DFT results

When the gas-phase reaction Al(N(CH3)2)2(dmap) → Al(CH3N(CH2)CH2CH(CH3)O)(N(CH3)2) + HN(CH3)2 (dmap: 1-dimethylamino-2-propoxide) is calculated with transition-state theory on CCSD(T)//PBE0-D3(BJ) with Lindemann falloff (remark: the same calculation in ωB97M-V missed its lab check on main-group rates; the saddle lies below the separated products), the log10 of the rate constant in s⁻¹ at 300 °C in 100 Pa of N2 is -2.6.
When the reaction SiMe2(nBu)(NMe2) → SiMe2(nBu)* + NMe2* (SiMe2(nBu)(NMe2) = butyl(dimethylamino)dimethylsilane) on a-HfO2 (6.7 OH/nm²) (1.19 nm² supercell) is calculated with r2SCAN+rVV10 (remark: this method missed its lab check on barriers; a lower path may exist; crowded by its periodic images; one patch of a glass that a learned potential made), the ETS − EIS, with the adsorbed state as initial state (IS) is 1.70 eV.
When the dissociation of Mo(N(CH3)2)(NH2)* into Mo(NH2)* and N(CH3)2* on Mo/N-terminated β-Mo2N(001) is calculated with RPBE//rev-vdW-DF2 (remark: this method puts whole depositions too far uphill), the surface reaction energy ΔE, each adsorbate in its own cell is 1.11 eV.
When the reactant complex of the gas-phase ligand exchange NbF5 + Al(CH3)2Cl → NbClF4 + Al(CH3)2F (singlet) is calculated with ωB97X-D3(BJ), the entropy with respect to the infinitely separated reactants (298 K, 1 bar) is -182.5 J/(mol K), the length of the extra niobium-carbon bond connecting the two reaction partners is 2.35 Å, the Mayer bond order (MBO) of the additional Nb–C bond linking the reactants is 0.71 and the Hirshfeld fragment charge (first reactant) is -0.02 e.